* TaN (P-62m), interstitial P, most stable site, P taken from P2 gas: RPBE on rescaled r2SCAN geometries (remark: not checked against measurements; the small cell strains the interstitial, raising its energy) solution energy without ZPE correction 3.84 eV, ZPE-corrected solution energy (ZPE from r2SCAN) 3.91 eV
* gaseous InMe2(iPr-amd), name: (N,N'-diisopropylacetamidinato)dimethylindium: binary-encounter-Bethe (BEB) theory on Hartree-Fock orbitals with an ωB97M-V threshold (remark: not checked against measurements) electron-impact total ionization cross section (TICS) at 50 eV 31.8 Å², electron-impact total ionization cross section (TICS) at 70 eV 34.0 Å², electron-impact total ionization cross section (TICS) at 100 eV 33.4 Å², electron-impact total ionization cross section (TICS) at 200 eV 26.8 Å², electron-impact total ionization cross section (TICS) at 500 eV 15.9 Å², electron-impact total ionization cross section (TICS) at 1000 eV 9.72 Å²
* unsupported (111) nanosheet comprising 10 cationic layers of orthorhombic Pca21-HfO$_2$, P along c, 1 F⁻ adsorbed on the P+ surface and 1 F substituting for O on the P− surface per 45 Å²: r2SCAN+rVV10 (remark: not checked against measurements) cation interlayer relaxation Δd_1,2 vs. bulk (counted from the P+ surface) 0.1 %, cation interlayer relaxation Δd_2,3 vs. bulk (counted from the P+ surface) -0.1 %, cation interlayer relaxation Δd_3,4 vs. bulk (counted from the P+ surface) 0.0 %, cation interlayer relaxation Δd_4,5 vs. bulk (counted from the P+ surface) 0.0 %, cation interlayer relaxation Δd_5,6 vs. bulk (counted from the P+ surface) 0.0 %, cation interlayer relaxation Δd_6,7 vs. bulk (counted from the P+ surface) 0.0 %
* beta-Si$_3$N$_4$, defect pair of an O substitutional on N and a B substitutional on Si, N site type: 3 × Si at mean 1.74 Å, spin polarization 1 μB at q = -1 and 0 μB at q = -2, metastable minimum used for q = -1: DD-r2SCAN (remark: one charge is never the lowest (negative U); the pair isn't bound at some charges) generalised configuration coordinate offset ΔQ between the -1 and -2 charge states 2.05 amu^½ Å, maximum atomic displacement between charge states -1 and -2 0.21 Å
* tetragonal P42/nmc phase of HfO$_2$ with 6.25% of its cations replaced by La, one adjacent cation plane after another along the c axis of the polar phase, and 1.56% of its O atoms removed for charge neutrality, Hf$_{30}$La$_2$O$_{63}$ supercell, zero stress: r2SCAN+rVV10 (remark: not checked against measurements; the tetragonal cell is distorted, and is tetragonal only on average) Hill average of the bulk modulus, K$_H$ 221 GPa, polycrystalline shear modulus in the Hill approximation 91 GPa
* clean Si(001)-(2×1) apart from the reaction site, reaction GeCl3* → GeCl2* + Cl* (decomposition of an adsorbed fragment; the group's Cl moves to a surface Si atom that is two bonds from its site, and its Ge atom bonds to a surface Si atom that is two bonds from its site) at the two atoms of one dimer (Si-GeCl3 and Si-Cl), in-plane supercell area 2.36 nm²: transition-state theory on HSE06-D3(BJ)//r2SCAN+rVV10 (remark: r2SCAN+rVV10 missed its lab check on barriers; may be too high, as neighbouring dimers tilt alike at a saddle; the path was followed in a higher electronic state; the surface rearranged as it relaxed) log10 of the rate constant in s⁻¹ from the start of the path at 400 °C 10.5, log10 of the rate constant in s⁻¹ from the start of the path at 600 °C 11.1, log10 of the rate constant in s⁻¹ from the start of the path at 800 °C 11.5, log10 of the rate constant in s⁻¹ from the start of the path at 1000 °C 11.7
* wurtzite GaN with Mg on 18.8% of the cation sites and compensating vacancies on 6.25% of the N sites, stress-free, one quasi-random Ga39Mg9N45 cell, uniform polarization reversal through the layered hexagonal structure: DFT (r2SCAN) (remark: not checked against measurements; a structure wasn't relaxed in its final electronic state; a structure has almost no gap, so the k-mesh may be too coarse) ferroelectric switching barrier 329.2 meV per formula unit, total energy change on polarization reversal with the dopant configuration frozen 4.8 meV per formula unit
* the gas-phase dissociative ionization e⁻ + MoCl4(NMe2) → MoCl4 + NMe2⁺ (rearranged) + 2 e⁻: ωB97M-V//ωB97X-D3(BJ) (remark: not checked against measurements) thermodynamic threshold energy at 0 K 7.39 eV
* Ge substituting for Al at the Σ5 (310)[001] symmetric tilt grain boundary in θ-CuAl2, substituting for Al 2.3 Å from the boundary plane, one solute atom per 0.91 nm²: DFT (r2SCAN) (remark: not checked against measurements) energy of the segregated solute minus that of the solute on a substitutional site in bulk CuAl$_2$ 0.07 eV
* amorphous In-Ga-Zn oxide (In:Ga:Zn = 2:1:3), Zn atom (with a share of the trapped electrons; neighbours O at 1.95, 2.02 and 2.03 Å; nearest metal Ga at 2.53 Å; 1.72 Å from the defect) at an O vacancy (charge 0; the missing O was bonded to 1 Ga and 3 Zn; nearest metals Ga at 1.6 Å, Zn at 1.7 Å, Zn at 1.9 Å, Zn at 2.4 Å and Zn at 3.4 Å): r2SCAN ΔSCF (remark: not checked against measurements; a learned potential made the glass) Zn 2p core-level binding energy shift relative to the Zn average in the defect-free film -0.13 eV
* gas-phase silylation Ti(CH3)2Cp2 + Si2H6 → Ti(SiH3)(CH3)Cp2 + SiH3CH3: ωB97X-D3(BJ) length of the newly formed Ti–Si bond in the first product 2.49 Å, MBO(Ti–Si) for the new bond in the first product 0.83, first product's Hirshfeld charge on titanium 0.23 e, r_Si–C (new bond in product 2) 1.87 Å, Mayer bond order (MBO) of the newly formed Si–C bond in the second product 1.10, Hirshfeld charge on Si in the second product 0.31 e
* interstitial oxygen near the interface between amorphous HfO$_2$ and the underlying amorphous InGaZnO$_4$, interface 2, depth 5.5 Å into a-HfO$_2$, CN(Hf) = 2 and CN(O) = 1 for charge +2, CN(Hf) = 3 for charge -2: HISS (remark: one site in one model; a metastable level in HSE06; the defect moves or rebonds away from this site; its depth differs with its charge; the same calculation in HSE06 missed its lab check) E$_t$ − E$_v$ (+2/+1), a-InGaZnO$_4$ 2.01 eV, E$_t$ − E$_v$ (+1/0), a-InGaZnO$_4$ 1.61 eV, E$_t$ − E$_v$ (0/-1), a-InGaZnO$_4$ 2.79 eV
* hexagonal La$_2$O$_3$ (P$\bar{3}$m1), Sb substitutional on La, charge +1, spin 1/2, about C3v symmetry, nucleus: Sb with 4 O at 1.99 Å, part of the defect and with the most spin: hybrid DFT (HSE06) (remark: this charge is never the stable one; the isotropic part lacks core polarization) ¹²¹Sb principal hyperfine coupling constant of smallest magnitude 7623 MHz, intermediate-magnitude principal value of the ¹²¹Sb hyperfine tensor 7623 MHz, ¹²¹Sb principal hyperfine coupling constant of largest magnitude 8216 MHz
* clean In$_2$O$_3$(111) slab with the bixbyite structure, reaction In(OCH3)* + CH3OH(g) → In(OCH3)2* + H* (on O) at a top In atom (originally bonded to 5 O), 1.78 nm² slab cell: RPBE//r2SCAN+rVV10 (remark: not checked against measurements; a state may be metastable) ligand-uptake reaction energy -0.06 eV
* short-circuited Ru(0001)/ZrO$_2$(111)/Ru(0001) capacitor with a polar Pca2_1 film, 6 cation planes thick, hcp Ru strained to fit the film, abrupt single-domain model, polarization counted from cubic fluorite, with 1/2 O added and 1/2 H added for each outermost cation at its top interface, polarized toward the top interface: LDA on r2SCAN+rVV10 geometries (remark: the same calculation in HSE06 missed its lab check) conduction-band offset from the electrode Fermi level (P away from the interface) 1.41 eV, n-type Schottky barrier with polarisation pointing towards the interface 1.94 eV, Schottky barrier for holes Φ$_{Bp}$ (P away from the contact) 2.39 eV, E$_F$ − E$_V$ at the interface that the polarisation points towards 1.86 eV
* nickel silicide (NiSi) (Pnma), W randomly substituted for Ni, 12.0 defects per 100 lattice sites, i.e. 24% of the Ni sublattice, static lattice, directionally averaged: PBEsol + Kubo-Greenwood (remark: a cell changed shape, which a film might not allow) ρ$_{res}$ 201 uOhm cm, ρ$_{res}$/c (c = defect concentration) 17 μΩ cm per % of sites